First-principles data

Calculations on Mn4Cd9In (space group Cmcm) with PBE yield an a of 8.402 Å, a lattice parameter b of 14.63 Å and a c of 9.337 Å.